Relaxed structures from a DFT study of interstitial H in amorphous Sn-Zn oxide (Sn:Zn = 1:2)

They can include metastable forms and reference structures, such as a clean host or a free molecule. Learned potentials proposed many of the starting structures, and made any amorphous part.

A periodic cell (HO88Sn22Zn44, charge +1), relaxed in r2SCAN:
155
Lattice="12.4303 0 0 0 12.4303 0 0 0 12.4303" pbc="T T T"
O 5.184 6.123 0.057
O 10.614 9.188 0.056
O 11.645 2.816 0.37
Zn 0.494 5.83 0.413
O 6.382 11.734 0.359
O 9.846 11.907 0.396
Zn 8.018 0.42 0.503
Zn 11.178 0.91 0.55
Sn 9.066 5.83 0.605
O 2.558 6.516 0.582
O 6.476 2.493 0.749
O 2.003 9.192 0.722
O 2.563 12.18 0.666
Sn 6.377 9.646 0.797
Zn 4.606 12.049 1.115
Zn 4.657 2.763 1.316
O 0.223 7.529 1.645
O 7.343 5.26 1.67
O 0.865 4.655 1.81
O 6.768 7.824 1.806
Sn 10.08 10.445 1.78
O 8.79 1.509 1.92
Sn 7.952 3.309 1.865
O 9.649 7.14 1.91
Zn 1.676 10.748 1.918
O 8.102 10.021 2.003
O 12.067 10.799 2.003
Sn 5.504 6.187 2.111
Sn 2.235 7.661 2.241
O 4.295 1.121 2.345
Sn 12.062 3.218 2.335
O 9.907 4.288 2.34
O 11.822 1.232 2.36
O 4.359 4.4 2.435
O 5.295 10.508 2.367
Zn 2.375 1.218 2.5
O 4.225 7.733 2.487
Zn 11.325 7.627 2.935
Zn 2.411 4.522 3.084
Sn 8.306 8.057 3.115
O 1.553 2.713 3.449
O 10.129 9.067 3.428
O 2.127 9.357 3.39
O 1.541 12.141 3.412
Zn 6.893 10.75 3.489
O 9.932 11.712 3.491
Zn 4.1 9.667 3.591
Zn 8.733 0.834 3.697
Sn 11.931 12.133 3.671
O 7.353 3.297 3.792
O 2.251 6.37 3.878
Zn 5.137 0.76 4.105
O 11.629 3.648 4.248
Zn 5.465 3.882 4.185
Sn 10.077 5.103 4.174
O 5.523 5.92 4.234
O 8.486 6.441 4.342
O 6.978 12.4 4.411
O 11.441 6.506 4.457
O 7.472 9.208 4.497
O 4.152 11.613 4.784
Zn 3.9 6.875 4.989
O 4.894 2.353 5.117
Zn 1.192 9.474 5.058
O 11.996 10.617 5.086
Zn 2.367 12.385 5.131
Zn 10.077 9.985 5.164
O 11.98 0.902 5.336
O 4.324 8.854 5.339
Zn 0.722 6.128 5.378
Sn 0.631 2.728 5.493
O 8.843 1.3 5.623
Zn 7.009 5.917 5.556
Zn 8.025 3.09 5.703
O 1.62 4.453 5.83
H 10.345 7.458 5.779
Zn 6.218 8.728 5.814
O 9.533 4.407 5.888
O 2.074 1.496 6.25
O 0.944 7.944 6.195
Sn 7.647 12.163 6.345
O 2.07 10.764 6.37
O 10.135 8.124 6.469
Zn 10.525 1.447 6.642
O 6.724 4.258 6.605
Sn 4.129 10.713 6.613
O 9.105 10.851 6.559
Zn 3.981 2.063 6.701
O 6.241 10.656 6.72
Zn 0.132 11.475 6.774
O 6.638 7.271 6.947
O 3.627 6.458 7.003
O 11.772 2.918 7.115
Zn 2.855 4.733 7.282
O 11.872 5.975 7.368
Zn 2.607 8.119 7.417
O 4.051 0.145 7.576
Zn 8.532 7.462 7.607
Sn 10.578 4.467 7.71
Sn 11.886 7.943 7.732
O 9.043 3.043 7.93
O 11.821 9.949 7.943
O 7.173 0.685 8.036
O 4.168 9.273 8.017
O 3.446 3.191 8.178
O 10.095 0.44 8.303
Zn 2.246 0.59 8.253
O 8.998 5.71 8.3
Zn 10.077 10.868 8.25
Zn 5.02 6.967 8.38
O 0.482 12.333 8.442
Sn 7.424 4.484 8.453
Zn 6.521 9.753 8.48
O 1.225 8.088 8.838
Zn 5.393 0.347 9.003
O 7.898 8.615 8.998
Zn 0.979 10.093 9.213
Sn 8.637 1.55 9.273
O 6.105 5.681 9.374
Zn 11.714 0.948 9.498
O 10.641 7.856 9.519
O 11.197 4.511 9.706
O 5.716 10.978 9.686
O 7.48 3.169 9.925
O 2.625 10.982 9.923
Zn 2.143 6.76 10.048
O 2.079 1.379 10.123
O 3.905 7.642 10.086
Zn 4.16 9.727 10.13
O 9.597 10.578 10.071
O 4.957 1.771 10.196
Sn 3.333 2.949 10.199
O 10.288 1.94 10.442
O 2.651 4.877 10.355
Zn 11.364 6.324 10.352
Sn 9.093 8.679 10.623
O 7.78 0.701 10.912
Zn 7.163 11.299 10.9
Zn 6.502 6.299 11.113
O 0.338 10.283 11.101
Zn 6.431 2.281 11.294
O 0.527 7.07 11.285
Zn 10.943 11.141 11.286
Sn 1.709 12.128 11.273
O 12.231 0.318 11.388
Sn 10.547 3.642 11.394
O 8.361 6.863 11.452
O 7.664 9.576 11.688
Zn 3.901 7.725 12.099
O 4.772 9.401 12.095
O 3.545 3.137 12.22
Zn 3.447 5.025 12.222
O 10.924 5.547 12.186
O 8.787 3.922 12.35
Sn 0.203 8.754 12.37

A periodic cell (HO88Sn22Zn44, charge +1), relaxed in HSE06:
155
Lattice="12.4303 0 0 0 12.4303 0 0 0 12.4303" pbc="T T T"
O 5.194 6.125 0.06
O 10.659 9.213 0.122
O 11.618 2.824 0.378
Zn 0.483 5.834 0.418
O 6.399 11.727 0.375
O 9.861 11.907 0.423
Zn 8.039 0.423 0.499
Zn 11.206 0.903 0.545
Sn 9.069 5.832 0.611
O 2.556 6.518 0.574
O 2.562 12.153 0.645
O 6.487 2.52 0.736
O 1.995 9.183 0.736
Sn 6.399 9.647 0.808
Zn 4.606 12.03 1.12
Zn 4.666 2.762 1.298
O 7.341 5.267 1.656
O 0.237 7.52 1.656
O 0.876 4.623 1.779
O 6.768 7.833 1.824
Sn 10.096 10.45 1.803
O 8.768 1.523 1.93
Sn 7.951 3.322 1.861
O 9.637 7.148 1.902
Zn 1.663 10.75 1.923
O 8.121 10.017 2.005
O 12.068 10.822 2.042
Sn 5.511 6.189 2.108
Sn 2.241 7.658 2.232
O 4.295 1.12 2.332
Sn 12.075 3.211 2.33
O 9.882 4.306 2.342
O 11.844 1.238 2.355
O 4.369 4.408 2.418
O 5.31 10.498 2.371
Zn 2.384 1.225 2.528
O 4.224 7.718 2.468
Zn 11.312 7.62 2.922
Zn 2.415 4.527 3.056
Sn 8.312 8.059 3.116
O 10.128 9.069 3.43
O 2.132 9.344 3.385
O 1.542 12.151 3.423
O 1.55 2.724 3.455
Zn 6.906 10.745 3.492
O 9.947 11.718 3.5
Zn 4.104 9.65 3.583
Zn 8.734 0.831 3.701
Sn 11.939 12.152 3.679
O 7.353 3.312 3.78
O 2.255 6.371 3.861
Zn 5.141 0.759 4.104
O 11.628 3.66 4.22
Zn 5.464 3.876 4.164
Sn 10.073 5.103 4.169
O 5.521 5.921 4.221
O 8.494 6.441 4.329
O 11.431 6.499 4.445
O 6.983 12.392 4.425
O 7.477 9.198 4.491
O 4.151 11.618 4.794
Zn 3.903 6.871 4.987
O 4.876 2.357 5.104
Zn 1.194 9.476 5.053
O 12.008 10.643 5.095
Zn 2.363 12.38 5.146
Zn 10.091 10.006 5.161
O 11.963 0.942 5.31
O 4.325 8.852 5.336
Zn 0.72 6.139 5.354
Sn 0.617 2.738 5.482
Zn 7.007 5.911 5.542
O 8.833 1.297 5.63
Zn 8.033 3.095 5.692
O 1.589 4.457 5.833
H 10.346 7.465 5.783
Zn 6.217 8.735 5.808
O 9.547 4.404 5.879
O 2.051 1.506 6.24
O 0.932 7.946 6.196
Sn 7.653 12.164 6.348
O 2.084 10.751 6.37
O 10.145 8.122 6.478
Zn 10.521 1.457 6.646
O 6.737 4.255 6.609
Sn 4.135 10.722 6.608
O 9.106 10.863 6.561
Zn 3.96 2.066 6.688
O 6.24 10.671 6.712
Zn 0.154 11.436 6.802
O 6.639 7.268 6.928
O 3.612 6.45 7.011
O 11.766 2.938 7.099
Zn 2.81 4.729 7.295
O 11.855 5.98 7.399
Zn 2.612 8.122 7.421
O 4.04 0.143 7.569
Zn 8.524 7.461 7.604
Sn 10.574 4.469 7.71
Sn 11.885 7.938 7.731
O 9.055 3.042 7.932
O 7.188 0.682 8.032
O 4.187 9.288 8.003
O 11.82 9.933 7.959
O 3.413 3.179 8.178
O 10.093 0.443 8.313
Zn 2.234 0.613 8.253
O 8.99 5.699 8.281
Zn 10.074 10.869 8.26
Sn 7.435 4.474 8.443
Zn 5.021 6.929 8.372
O 0.481 12.339 8.444
Zn 6.467 9.75 8.47
O 1.218 8.074 8.83
Zn 5.393 0.355 8.989
O 7.862 8.618 8.984
Zn 0.97 10.062 9.247
Sn 8.642 1.553 9.272
O 6.127 5.668 9.368
Zn 11.707 0.939 9.511
O 10.61 7.849 9.517
O 11.166 4.511 9.713
O 5.706 10.988 9.692
O 7.494 3.167 9.907
O 2.609 10.971 9.941
O 2.096 1.37 10.141
Zn 2.141 6.764 10.067
O 3.899 7.654 10.09
Zn 4.155 9.737 10.149
O 9.613 10.544 10.081
O 4.964 1.798 10.169
Sn 3.332 2.945 10.195
O 2.663 4.868 10.336
O 10.28 1.95 10.447
Zn 11.345 6.327 10.358
Sn 9.052 8.668 10.586
O 7.787 0.699 10.903
Zn 7.138 11.301 10.917
Zn 6.515 6.277 11.114
O 0.345 10.269 11.126
Zn 6.44 2.282 11.279
O 0.51 7.08 11.29
Zn 10.939 11.095 11.329
Sn 1.707 12.122 11.27
O 12.239 0.3 11.383
Sn 10.535 3.644 11.398
O 8.368 6.866 11.46
O 7.673 9.572 11.693
Zn 3.926 7.728 12.108
O 4.801 9.401 12.113
O 3.559 3.144 12.201
Zn 3.457 5.032 12.204
O 10.916 5.542 12.19
O 8.79 3.938 12.35
Sn 0.21 8.745 12.388

A periodic cell (HO88Sn22Zn44, charge +1), relaxed in r2SCAN:
155
Lattice="12.4303 0 0 0 12.4303 0 0 0 12.4303" pbc="T T T"
O 5.141 6.239 -0.001
Sn 0.169 8.787 0.017
O 10.596 9.24 0.036
O 11.602 2.799 0.387
O 6.401 11.758 0.355
O 9.836 11.92 0.368
Zn 8.022 0.452 0.519
Zn 11.176 0.891 0.534
Zn 0.435 5.84 0.481
Sn 9.086 5.817 0.653
O 2.484 6.463 0.671
O 2.034 9.141 0.739
O 2.547 12.164 0.663
O 6.47 2.477 0.773
Sn 6.381 9.681 0.786
Zn 4.618 12.067 1.11
Zn 4.638 2.763 1.31
O 7.291 5.272 1.613
O 0.193 7.557 1.694
O 0.863 4.62 1.827
O 9.653 7.255 1.822
O 6.747 7.86 1.793
Sn 10.085 10.467 1.766
O 8.809 1.549 1.93
Sn 7.939 3.335 1.877
Zn 1.716 10.716 1.929
O 8.103 10.056 1.977
O 12.101 10.711 1.978
Sn 5.49 6.215 2.067
O 4.264 1.124 2.346
O 12.015 1.142 2.282
Sn 12.114 3.144 2.333
O 9.837 4.369 2.31
Sn 2.173 7.602 2.337
O 4.365 4.41 2.419
O 4.188 7.761 2.393
O 5.287 10.522 2.364
Zn 2.327 1.165 2.487
Zn 11.281 7.674 2.99
Zn 2.423 4.494 3.072
Sn 8.314 8.098 3.075
O 10.116 9.117 3.441
O 2.135 9.326 3.423
O 9.974 11.786 3.388
O 1.572 12.07 3.441
O 1.567 2.693 3.464
Zn 6.909 10.791 3.462
Zn 4.104 9.682 3.61
Zn 8.759 0.855 3.704
Sn 11.954 12.071 3.67
O 7.346 3.355 3.809
O 2.301 6.319 3.924
Zn 5.122 0.76 4.11
O 11.54 3.503 4.214
Zn 5.442 3.895 4.157
Sn 10.13 5.106 4.167
O 5.543 5.949 4.195
O 8.543 6.442 4.218
O 11.627 6.354 4.271
O 6.98 12.423 4.409
O 7.486 9.245 4.456
O 4.178 11.587 4.813
Zn 3.929 6.871 4.966
O 4.915 2.364 5.122
Zn 1.208 9.467 5.096
O 12 10.581 5.109
Zn 2.388 12.362 5.155
O 11.991 0.867 5.316
Zn 10.135 9.736 5.324
Zn 7.141 5.855 5.41
Zn 0.722 6.108 5.446
O 4.344 8.831 5.359
Sn 0.621 2.686 5.484
O 8.842 1.326 5.62
Zn 8.023 3.111 5.721
O 1.6 4.413 5.837
Zn 6.256 8.778 5.771
O 9.514 4.467 5.885
O 2.097 1.494 6.228
O 1 7.927 6.215
Sn 7.66 12.164 6.337
O 2.095 10.75 6.402
O 9.136 10.892 6.532
Zn 10.537 1.402 6.623
O 6.719 4.327 6.633
O 10.164 8.217 6.575
Zn 3.984 2.046 6.696
O 6.252 10.638 6.742
Sn 4.141 10.69 6.657
O 6.806 7.256 6.76
Zn 0.145 11.462 6.796
O 3.646 6.398 6.975
O 11.745 2.908 7.087
Zn 2.809 4.674 7.286
O 11.923 5.951 7.359
Zn 2.64 8.071 7.485
O 4.063 0.134 7.597
Zn 8.663 7.518 7.55
Sn 10.596 4.483 7.7
Sn 11.833 7.95 7.664
Zn 5.341 6.613 7.83
O 9.033 3.072 7.925
O 7.164 0.724 8.006
O 11.895 9.976 8.013
O 4.182 9.25 8.092
O 3.476 3.174 8.193
Zn 10.1 10.849 8.226
O 10.07 0.438 8.297
Zn 2.268 0.557 8.288
O 9.034 5.737 8.328
O 0.465 0.037 8.371
Sn 7.482 4.503 8.471
Zn 6.497 9.706 8.505
O 1.181 8.008 8.831
Zn 5.427 0.378 9.001
O 7.806 8.492 9.014
Sn 8.63 1.561 9.257
Zn 0.996 9.973 9.279
O 6.093 5.732 9.355
Zn 11.7 0.992 9.466
O 10.636 7.88 9.541
O 11.203 4.523 9.716
O 5.767 11.012 9.685
O 7.461 3.181 9.925
O 2.584 11.003 9.902
O 9.53 10.566 10.038
Zn 1.893 6.653 10.069
O 2.089 1.382 10.158
O 4.961 1.761 10.228
Sn 3.345 2.946 10.211
H 4.275 7.145 10.169
Zn 4.185 9.879 10.179
O 2.685 4.906 10.309
O 10.28 1.964 10.415
Zn 11.293 6.34 10.38
O 3.547 7.751 10.359
Sn 9.056 8.647 10.592
O 7.791 0.723 10.906
Zn 7.255 11.301 10.881
Zn 6.553 6.319 11.137
O 0.357 10.285 11.145
Zn 10.909 11.116 11.248
O 12.19 0.31 11.344
Zn 6.443 2.283 11.313
Sn 1.666 12.132 11.278
Sn 10.528 3.644 11.398
O 0.444 7.099 11.357
O 8.394 6.826 11.456
O 7.641 9.551 11.668
O 4.768 9.489 12.076
O 3.568 3.212 12.207
Zn 3.463 5.108 12.185
O 10.926 5.525 12.208
O 8.764 3.925 12.34
Zn 3.694 7.957 12.399

A periodic cell (HO88Sn22Zn44, charge +1), relaxed in HSE06:
155
Lattice="12.4303 0 0 0 12.4303 0 0 0 12.4303" pbc="T T T"
O 5.145 6.241 -0.001
Zn 3.731 7.958 0
Sn 0.181 8.771 0.027
O 10.647 9.263 0.113
O 11.568 2.803 0.403
O 6.423 11.749 0.371
O 9.852 11.915 0.398
Zn 8.046 0.453 0.517
Zn 11.199 0.883 0.527
Zn 0.422 5.839 0.487
O 2.542 12.146 0.65
Sn 9.08 5.818 0.658
O 2.475 6.465 0.663
O 6.476 2.502 0.757
O 2.027 9.132 0.752
Sn 6.407 9.681 0.802
Zn 4.627 12.043 1.119
Zn 4.645 2.761 1.292
O 7.276 5.277 1.591
O 0.205 7.548 1.701
O 0.891 4.581 1.783
O 9.634 7.263 1.811
O 6.748 7.869 1.811
Sn 10.104 10.47 1.796
O 8.781 1.563 1.943
Sn 7.931 3.347 1.87
Zn 1.698 10.716 1.934
O 8.123 10.051 1.984
O 12.105 10.73 2.037
Sn 5.496 6.216 2.06
O 4.271 1.119 2.333
O 12.058 1.129 2.266
Sn 12.169 3.114 2.321
O 9.778 4.402 2.301
Sn 2.178 7.603 2.325
O 4.375 4.417 2.402
O 4.186 7.747 2.354
O 5.304 10.514 2.374
Zn 2.339 1.152 2.497
Zn 2.434 4.505 3.042
Zn 11.265 7.661 2.968
Sn 8.319 8.1 3.076
O 10.116 9.113 3.448
O 2.142 9.313 3.419
O 9.992 11.797 3.397
O 1.576 2.696 3.462
Zn 6.925 10.784 3.471
O 1.579 12.073 3.457
Zn 4.101 9.69 3.616
Zn 8.763 0.852 3.71
Sn 11.966 12.083 3.681
O 7.344 3.373 3.797
O 2.303 6.325 3.902
Zn 5.13 0.761 4.11
Zn 5.441 3.89 4.133
Sn 10.12 5.096 4.147
O 11.543 3.513 4.16
O 5.537 5.952 4.177
O 8.553 6.445 4.209
O 11.604 6.344 4.256
O 6.987 12.413 4.428
O 7.485 9.23 4.454
O 4.178 11.594 4.825
Zn 3.925 6.869 4.961
O 4.905 2.369 5.111
Zn 1.212 9.471 5.092
O 12.011 10.606 5.126
Zn 2.383 12.362 5.171
O 11.975 0.91 5.281
Zn 10.149 9.743 5.334
Zn 7.138 5.857 5.386
Zn 0.703 6.121 5.428
O 4.339 8.83 5.358
Sn 0.607 2.697 5.466
O 8.833 1.322 5.63
Zn 8.03 3.115 5.706
O 1.567 4.42 5.829
Zn 6.247 8.783 5.769
O 9.535 4.453 5.866
O 2.079 1.512 6.211
O 0.987 7.932 6.216
Sn 7.666 12.164 6.345
O 2.109 10.742 6.403
O 9.136 10.902 6.54
Zn 10.538 1.408 6.627
O 6.734 4.332 6.639
O 10.175 8.236 6.601
Zn 3.967 2.057 6.681
O 6.797 7.248 6.741
Sn 4.144 10.709 6.658
O 6.246 10.653 6.736
Zn 0.171 11.422 6.834
O 3.641 6.382 6.977
O 11.741 2.929 7.062
Zn 2.758 4.673 7.294
O 11.91 5.96 7.38
Zn 8.654 7.515 7.538
Zn 2.655 8.071 7.48
O 4.051 0.143 7.593
Sn 10.598 4.486 7.694
Sn 11.839 7.95 7.67
Zn 5.36 6.528 7.796
O 9.052 3.068 7.926
O 7.182 0.719 8.006
O 11.902 9.964 8.044
O 4.196 9.275 8.081
O 3.419 3.158 8.191
Zn 10.095 10.842 8.241
O 10.071 0.438 8.308
Zn 2.256 0.614 8.283
O 9.033 5.727 8.3
O 0.464 0.068 8.358
Sn 7.509 4.483 8.461
Zn 6.417 9.69 8.498
O 1.189 7.993 8.823
Zn 5.428 0.388 8.989
O 7.766 8.497 8.989
Sn 8.642 1.558 9.258
O 6.119 5.693 9.341
Zn 0.999 9.936 9.32
Zn 11.694 0.982 9.481
O 10.603 7.872 9.547
O 11.169 4.52 9.721
O 5.755 11.023 9.694
O 7.489 3.173 9.91
O 2.569 11.002 9.926
Zn 1.903 6.668 10.102
O 9.538 10.53 10.052
O 2.102 1.382 10.182
O 4.97 1.801 10.194
Sn 3.343 2.95 10.21
H 4.274 7.204 10.162
Zn 4.176 9.914 10.227
O 2.7 4.905 10.293
O 10.275 1.97 10.425
Zn 11.266 6.338 10.389
O 3.544 7.787 10.385
Sn 9.003 8.628 10.547
O 7.799 0.717 10.898
Zn 7.232 11.298 10.897
Zn 6.554 6.279 11.13
O 0.365 10.271 11.172
O 12.196 0.289 11.339
Zn 6.455 2.283 11.296
Zn 10.902 11.063 11.292
Sn 1.664 12.133 11.28
Sn 10.514 3.645 11.405
O 0.425 7.103 11.357
O 8.389 6.824 11.456
O 7.643 9.538 11.673
O 4.788 9.507 12.112
O 3.572 3.216 12.192
Zn 3.465 5.114 12.177
O 10.914 5.518 12.215
O 8.761 3.941 12.333

A periodic cell (HO88Sn22Zn44, charge +1), relaxed in r2SCAN:
155
Lattice="12.4303 0 0 0 12.4303 0 0 0 12.4303" pbc="T T T"
O 5.399 6.074 0.047
Sn 0.208 8.828 0.006
Zn 2.615 4.684 0.125
O 10.597 9.227 0.066
H 3.799 9.476 0.217
O 6.367 11.704 0.321
O 11.59 2.851 0.366
O 9.839 11.922 0.361
Zn 8.018 0.433 0.469
Zn 11.145 0.937 0.517
Zn 0.249 5.931 0.544
O 2.669 6.512 0.595
O 6.464 2.502 0.738
Sn 9.084 5.841 0.714
O 2.078 9.238 0.72
O 2.579 12.191 0.653
Sn 6.392 9.641 0.844
Zn 4.673 12.164 1.141
Zn 4.661 2.83 1.308
O 1.055 4.58 1.601
O 0.264 7.595 1.688
O 7.362 5.274 1.76
O 6.81 7.85 1.815
Sn 10.079 10.489 1.784
O 8.805 1.528 1.876
Sn 7.949 3.32 1.862
O 9.692 7.237 1.92
Zn 1.703 10.761 1.946
O 8.098 10.083 2.005
O 12.094 10.719 1.995
Sn 5.522 6.193 2.086
O 12.027 1.173 2.243
Sn 2.314 7.668 2.217
Sn 12.225 3.166 2.275
O 9.847 4.384 2.303
O 5.274 10.534 2.338
Zn 2.359 1.18 2.397
O 4.304 1.171 2.364
O 4.377 4.416 2.458
O 4.29 7.766 2.508
Zn 11.352 7.784 2.999
Zn 2.481 4.524 3.233
Sn 8.33 8.093 3.151
O 1.613 2.722 3.395
O 2.155 9.353 3.386
O 9.973 11.831 3.376
O 1.566 12.131 3.417
O 10.109 9.154 3.48
Zn 6.881 10.783 3.501
Zn 4.11 9.717 3.617
Zn 8.722 0.878 3.684
Sn 11.949 12.124 3.66
O 7.342 3.206 3.78
O 2.303 6.389 3.857
Zn 5.141 0.825 4.131
O 11.65 3.618 4.127
Sn 10.138 5.162 4.141
Zn 5.506 3.912 4.217
O 5.562 5.938 4.227
O 11.637 6.409 4.237
O 8.527 6.464 4.336
O 6.976 -0.001 4.416
O 7.422 9.229 4.489
O 4.182 11.644 4.785
Zn 3.951 6.912 4.962
Zn 1.208 9.502 5.046
Zn 2.39 0.005 5.12
O 11.99 10.629 5.102
O 4.875 2.403 5.151
O 11.978 0.949 5.268
O 4.335 8.886 5.343
Zn 0.741 6.161 5.395
Zn 10.152 9.759 5.37
Sn 0.62 2.736 5.462
Zn 7.057 5.953 5.541
O 8.865 1.3 5.623
Zn 8.082 3.106 5.671
O 1.659 4.452 5.72
O 9.605 4.389 5.827
Zn 6.218 8.748 5.845
O 2.095 1.551 6.221
O 0.94 7.979 6.186
O 2.074 10.817 6.332
Sn 7.661 12.179 6.347
Zn 10.558 1.421 6.641
O 6.763 4.274 6.556
O 10.127 8.223 6.597
Sn 4.121 10.74 6.613
O 9.108 10.876 6.574
Zn 3.989 2.101 6.748
O 6.236 10.669 6.756
Zn 0.154 11.436 6.809
O 6.647 7.277 6.948
O 3.635 6.452 6.965
O 11.782 2.935 7.083
Zn 2.856 4.729 7.205
O 11.927 5.954 7.328
Zn 2.564 8.075 7.417
O 4.043 0.172 7.598
Zn 8.596 7.527 7.556
Sn 10.594 4.494 7.679
Sn 11.802 7.945 7.674
O 9.058 3.056 7.904
O 7.147 0.691 8.042
O 4.068 9.28 7.977
O 11.88 9.976 8.026
Zn 2.221 0.642 8.217
O 3.425 3.252 8.218
O 10.074 0.437 8.31
O 9.011 5.729 8.251
Zn 5.067 6.921 8.315
Zn 10.087 10.847 8.264
O 0.442 0.058 8.353
Sn 7.455 4.491 8.406
Zn 6.604 9.796 8.5
O 1.167 7.987 8.837
Zn 5.372 0.353 9.043
O 7.846 8.538 9.042
Sn 8.626 1.558 9.252
Zn 0.982 9.947 9.292
O 6.121 5.646 9.357
Zn 11.694 0.997 9.486
O 10.647 7.886 9.563
O 11.172 4.554 9.71
O 5.664 10.943 9.706
O 7.501 3.188 9.902
O 2.573 10.942 9.937
O 3.856 7.596 9.97
Zn 4.083 9.668 9.973
O 2.106 1.367 10.11
Zn 2.047 6.681 10.062
O 9.507 10.575 10.086
O 4.953 1.822 10.215
Sn 3.31 2.974 10.246
O 10.259 1.964 10.444
Zn 11.382 6.362 10.373
O 2.421 4.803 10.521
Sn 9.071 8.65 10.641
O 7.751 0.698 10.89
Zn 7.175 11.278 10.875
Zn 6.675 6.174 11.084
O 0.322 10.317 11.138
Zn 6.455 2.329 11.28
Zn 10.91 11.144 11.258
Sn 1.689 12.154 11.261
O 12.211 0.344 11.353
Sn 10.489 3.68 11.379
O 0.511 7.124 11.377
O 8.454 6.84 11.493
O 7.517 9.492 11.645
Zn 4.051 7.265 11.845
O 10.905 5.561 12.212
O 4.635 9.246 12.173
O 3.373 2.986 12.304
O 8.738 3.973 12.334

A periodic cell (HO88Sn22Zn44, charge +1), relaxed in HSE06:
155
Lattice="12.4303 0 0 0 12.4303 0 0 0 12.4303" pbc="T T T"
Sn 0.223 8.807 0.018
Zn 2.636 4.698 0.087
O 5.393 6.107 0.055
O 10.655 9.251 0.142
H 3.83 9.501 0.254
O 6.388 11.696 0.341
O 11.568 2.857 0.383
O 9.861 11.92 0.391
Zn 8.048 0.434 0.465
Zn 11.181 0.927 0.509
Zn 0.24 5.926 0.55
O 2.656 6.522 0.589
O 2.581 12.165 0.637
O 6.473 2.527 0.723
Sn 9.077 5.841 0.714
O 2.071 9.225 0.735
Sn 6.42 9.642 0.859
Zn 4.678 12.143 1.148
Zn 4.67 2.829 1.292
O 1.07 4.554 1.566
O 7.345 5.279 1.729
O 0.276 7.581 1.696
O 6.806 7.863 1.841
Sn 10.101 10.492 1.813
O 8.781 1.543 1.887
Sn 7.943 3.332 1.856
O 9.672 7.244 1.906
O 8.121 10.078 2.007
Zn 1.686 10.759 1.953
Sn 5.526 6.198 2.083
O 12.099 10.746 2.053
O 12.068 1.167 2.232
Sn 2.316 7.665 2.215
Sn 12.27 3.144 2.264
O 9.794 4.41 2.301
O 5.295 10.524 2.347
Zn 2.375 1.171 2.424
O 4.313 1.168 2.352
O 4.386 4.425 2.438
O 4.283 7.749 2.502
Zn 11.334 7.762 2.977
Zn 2.49 4.535 3.189
Sn 8.338 8.091 3.154
O 1.624 2.733 3.392
O 2.159 9.341 3.384
O 9.989 11.84 3.385
O 1.573 12.135 3.433
O 10.111 9.148 3.483
Zn 6.904 10.778 3.506
Zn 4.111 9.708 3.613
Zn 8.729 0.878 3.689
Sn 11.959 12.138 3.67
O 7.345 3.227 3.768
O 2.299 6.386 3.843
Zn 5.149 0.82 4.132
O 11.655 3.628 4.079
Sn 10.126 5.152 4.128
Zn 5.506 3.904 4.193
O 5.556 5.935 4.215
O 11.608 6.403 4.233
O 8.53 6.46 4.324
O 6.985 12.421 4.431
O 7.438 9.221 4.487
O 4.18 11.646 4.793
Zn 3.949 6.908 4.957
Zn 1.207 9.507 5.044
Zn 2.386 0.001 5.14
O 4.87 2.405 5.139
O 11.998 10.654 5.116
O 11.959 0.992 5.235
O 4.336 8.885 5.34
Zn 0.722 6.171 5.379
Zn 10.16 9.768 5.376
Sn 0.604 2.75 5.45
Zn 7.051 5.945 5.527
O 8.858 1.3 5.632
Zn 8.088 3.111 5.661
O 1.619 4.459 5.731
O 9.624 4.38 5.815
Zn 6.217 8.756 5.833
O 2.075 1.568 6.204
O 0.927 7.982 6.188
O 2.087 10.806 6.335
Sn 7.669 12.184 6.35
Zn 10.557 1.43 6.648
O 6.779 4.27 6.564
O 10.135 8.241 6.616
Sn 4.125 10.745 6.606
O 9.106 10.889 6.582
Zn 3.972 2.103 6.729
O 6.232 10.685 6.744
Zn 0.174 11.401 6.84
O 6.646 7.276 6.925
O 3.622 6.442 6.973
O 11.776 2.956 7.065
Zn 2.812 4.725 7.216
O 11.907 5.963 7.355
Zn 2.566 8.075 7.418
Zn 8.592 7.523 7.547
O 4.03 0.169 7.586
Sn 10.591 4.496 7.679
Sn 11.801 7.945 7.677
O 9.073 3.058 7.913
O 7.164 0.688 8.038
O 4.083 9.291 7.964
O 11.878 9.965 8.05
Zn 2.211 0.667 8.217
O 3.398 3.239 8.214
O 9.007 5.72 8.229
O 0.433 0.088 8.334
O 10.069 0.44 8.324
Zn 5.077 6.89 8.297
Zn 10.08 10.845 8.279
Sn 7.469 4.482 8.4
Zn 6.562 9.805 8.485
O 1.16 7.975 8.831
Zn 5.372 0.362 9.02
O 7.813 8.546 9.018
Sn 8.633 1.561 9.255
O 6.144 5.637 9.348
Zn 0.969 9.913 9.326
Zn 11.688 0.986 9.502
O 10.616 7.877 9.567
O 11.141 4.551 9.719
O 5.652 10.954 9.707
O 7.506 3.18 9.883
O 2.553 10.936 9.943
O 3.849 7.613 9.984
Zn 4.069 9.676 9.96
O 2.121 1.354 10.128
Zn 2.053 6.684 10.072
O 9.522 10.537 10.103
O 4.957 1.841 10.186
Sn 3.309 2.964 10.235
Zn 11.358 6.361 10.383
O 10.253 1.971 10.456
O 2.43 4.789 10.492
Sn 9.022 8.633 10.599
O 7.759 0.694 10.884
Zn 7.139 11.282 10.894
Zn 6.665 6.155 11.09
O 0.335 10.299 11.166
O 12.224 0.32 11.347
Zn 6.458 2.322 11.265
Zn 10.908 11.087 11.307
Sn 1.693 12.143 11.262
Sn 10.482 3.679 11.388
O 0.497 7.122 11.378
O 8.447 6.844 11.496
O 7.516 9.485 11.648
Zn 4.052 7.31 11.869
O 10.895 5.554 12.222
O 4.655 9.267 12.209
O 3.402 3.002 12.275
O 8.741 3.986 12.328
